With HSE03, we obtain for a sheet of AsSbSe2Te (two layers, turned 180°, Se over Te) (remark: doubtful: the k-points may have missed a band edge, or a crossing of bands) a theoretical band gap of 0.72 eV.
With r²SCAN+D3(BJ), we obtain for GaIn3Se2Te2 (#156) a theoretical band gap of 0.41 eV.